DFT results

Ta5Ru (space group Cmmm), uniaxial [100] strain of +4.5%, laterally clamped / PET-OMat-S (machine-learned potential) (remark: without LO-TO splitting) / highest-frequency Γ mode without LO–TO splitting 177 cm⁻¹